First-principles data

compound & system & functional & remark & segregation energy from a substitutional site in bulk MoSi2 (negative if bound) (most stable site) [eV] \\
\hline
Mo-site Cu at the symmetric tilt grain boundary with (112) boundary plane and [1-10] tilt axis in C11b MoSi2 & 1 solute atom per 0.82 nm² & RPBE & not checked against measurements & -0.49 \\